When Hg₅SeTe₄ (Imm2, No. 44) is calculated with r2SCAN, the enthalpy of formation is -0.21 eV atom⁻¹.